Relaxed structures from a DFT study of the gas-phase abstraction GeH4 + O → GeH3 + OH

They can include metastable forms and fragments. Learned potentials proposed many of the starting structures.

The reactants' complex (1 Ge, 4 H and 1 O atoms, triplet), relaxed in ωB97X-D3(BJ):
6
pbc="F F F"
Ge 0.243 0.3 0.373
H 0.428 1.164 1.629
H 1.594 0.101 -0.324
H -0.337 -1.063 0.778
H -0.734 1 -0.583
O -1.195 -1.502 -1.874
